Calculated properties

Task: estimate the DFT-r2SCAN result for Hf4VN4 [I4/m].
Answer: C16 -4.3 GPa

Q: What does DFT-r2SCAN give for Li2WO4-IV [C2/c]?
A: The root-mean-square displacement of oxygen atoms along a at 298 K is 0.095 Å, the r.m.s. amplitude of vibration of oxygen parallel to the b axis at 298 K is 0.095 Å and the rms displacement of O along c at 298 K is 0.092 Å.

Task: estimate the r2SCAN with HSE06's shift result for amorphous Ge5Sb17Te23Se55 (at.%).
Answer: theoretical Tauc band gap 1.223 eV and index of refraction at 1550 nm 3.228

Q: What does r2SCAN with spin–orbit coupling give for Sc2Co3Cu intermetallic [R-3m]?
A: The magnetocrystalline anisotropy K is 0.083 MJ/m³, the E_MCA is 0.015 meV per magnetic atom, the anisotropy field is 0.45 T, the magnetic hardness parameter is 0.69 and the upper limit of the energy product is 43 kJ/m³.